When Au on C's site in C (Fd-3m) (charge -1, spin 1, about C3v symmetry, nucleus: C with 3 C at 1.47 to 1.50 Å and 1 Au at 1.91 Å, 1.91 Å from the atom with the most spin, mean of 3 alike) is calculated with HSE06, the isotropic ¹³C hyperfine coupling a is 24.2 MHz, the axial ¹³C hyperfine coupling b (A∥ = a + 2b) is 19.3 MHz, the net spin on the atom (in its Voronoi cell) is 0.315 electrons, the net s spin on the atom (in its PAW sphere) is 0.014 electrons and the net p spin on the atom (in its PAW sphere) is 0.209 electrons.